DFT results

C<sub>30</sub>H<sub>22</sub>Cl<sub>2</sub>CuN<sub>2</sub>O<sub>12</sub> (space group P-1) by r2SCAN+rVV10 shifted to the HSE06 gap -> RI at 589 nm (vibration direction 34° from b) 1.56, index of refraction at 589 nm for light polarized perpendicular to the ab-plane 1.93, n(589 nm) at 41° from the a axis 2.05
Cs2MnZr3O8 (space group R3m) by r2SCAN+U shifted to the HSE06 gap -> ordinary-ray index of refraction at a wavelength of 589 nm 1.91, c-axis refractive index at 589 nm 1.78
MnBaSi<sub>3</sub>O<sub>9</sub> (space group P-6c2) by r2SCAN+U shifted to the HSE06 gap -> ordinary-ray index of refraction at a wavelength of 589 nm 1.81, c-axis refractive index at 589 nm 1.84
K2Ac2IrO7 (space group R-3c) by r2SCAN shifted to the HSE06 gap -> ordinary-ray index of refraction at a wavelength of 589 nm 2.88, c-axis refractive index at 589 nm 2.44
BeZnTe<sub>2</sub> (space group Pmc2<sub>1</sub>) by r2SCAN+rVV10 shifted to the HSE06 gap -> refractive index along the a axis at 589 nm 2.83, real part of the refractive index for E ∥ b at 589 nm 2.85, c-axis refractive index at 589 nm 2.88
Li<sub>4</sub>PTe (space group P-1) by r2SCAN shifted to the HSE06 gap -> RI at 589 nm (vibration direction 25° from b) 2.54, refractive index (589 nm, 43° from c) 2.57, n(589 nm) at 8° from the a axis 3.24
Am<sub>2</sub>CrSbO<sub>7</sub> (space group Imma) by r2SCAN+U shifted to the HSE06 gap -> refractive index along the a axis at 589 nm 2.35, real part of the refractive index for E ∥ b at 589 nm 2.25, c-axis refractive index at 589 nm 2.29
CsMg4AsP2 (space group P4/mmm, No. 123) by r2SCAN+rVV10 shifted to the HSE06 gap -> ordinary-ray index of refraction at a wavelength of 589 nm 2.80, c-axis refractive index at 589 nm 2.74
PbNa<sub>4</sub>Si<sub>2</sub>Te<sub>6</sub> (space group C2) by r2SCAN+rVV10 shifted to the HSE06 gap -> index of refraction at 589 nm for light polarized perpendicular to the ab-plane 2.89, real part of the refractive index for E ∥ b at 589 nm 3.17, refractive index along the a axis at 589 nm 3.18
Cu3Ta7O19 (space group P63/m) by r2SCAN shifted to the HSE06 gap -> ordinary-ray index of refraction at a wavelength of 589 nm 2.39, c-axis refractive index at 589 nm 2.49
NbFeLi<sub>4</sub>Te<sub>2</sub>O<sub>12</sub> (space group P1) by r2SCAN+U shifted to the HSE06 gap -> refractive index along the a axis at 589 nm 2.12, refractive index (589 nm, 36° from c) 2.12, RI at 589 nm (vibration direction 32° from b) 2.16
Nb<sub>2</sub>MgS<sub>4</sub> (space group Pnnm) by r2SCAN shifted to the HSE06 gap -> refractive index along the a axis at 589 nm 5.28, real part of the refractive index for E ∥ b at 589 nm 3.30, c-axis refractive index at 589 nm 5.22